Q: What does RPBE//rev-vdW-DF2 give for the step in which adsorbed CH₂CHCHCH and adsorbed O react to give adsorbed CH₂CHCCH and adsorbed OH on Rh(100)?
A: The activation barrier from the separately adsorbed reactants is 1.28 eV.